DFT results

r2SCAN+rVV10 gives Y₃N₂(011̄8) (space group #166) a surface energy of 1.26 J/m².

r²SCAN predicts that LaMn₂Ge₂ (space group #139) has a net moment of 0.00 μB per atom. When it is measured, the saturation moment per atom is 0.62 μB (single crystal, 0 K, magnetization).

r2SCAN+rVV10 predicts that Cs6SI4 (space group R-3c) has an energy of formation of -1.62 eV per atom.

the study of a defect (r2SCAN, against HSE06's band edges) predicts that V on Sc's site in Bi3ScS6 (space group R-3) has a defect's formation energy in mid-gap, under the growth that favours it of 0.17 eV.

r²SCAN gives the point defect V_W⁰ in LiHoW₂O₈ (space group #15) (at the W-rich extreme) a defect formation energy of 13.26 eV.

r2SCANh predicts that InAsTe₃ (space group #11) has a theoretical least direct gap of 0.56 eV, a density of 6.12 g/cm³ and an energy above competing phases of 51 meV/atom.

GGA-PBEsol gives rutile-type iridium(IV) oxide an energy of formation of -0.88 eV per atom. As measured, it has a formation enthalpy of -242 kJ/mol (tetragonal).

r²SCAN gives MgPtBi (space group #216) (remark: with spin-orbit coupling) an energy above competing phases of 53 meV/atom.